Simulation summary

Within DFT-PBEsol, K3H2Br (space group P-3m1, no. 164) (remark: without LO-TO splitting) is found to have a top optical phonon of 695 cm-1.

Within DFT-HSE06, CsK2RbAu2P2 (space group Pm, no. 6) (+1% biaxial strain in the (001) plane) (remark: without LO-TO splitting) is found to have a top optical phonon of 303 cm-1.

CsMgAgTe2 (space group I-4m2) was studied in DFT-PBEsol (remark: without LO-TO splitting), where its top optical phonon equals 253 cm-1.

Within DFT-HSE06, Cd2HgS2Te (space group Imm2) (remark: without LO-TO splitting) is found to have a top optical phonon of 272 cm-1.